hybrid DFT (HSE06) gives ordered In0.8Al0.2P0.4As0.6 (space group Imm2, no. 44) a computed largest energy gap near the Fermi level of 1.086 eV and a computed ε(lowest unoccupied) − ε(highest occupied) of 1.086 eV.